{"compound": "La dissolved interstitially in a-SiCN:H with 39% H", "system": "charge state +1, averaged over cells", "method": "DFT-r2SCAN", "remark": "the glass is a bond-switching model", "distortion energy of the amorphous matrix at the saddle point for migration [eV]": 6.08}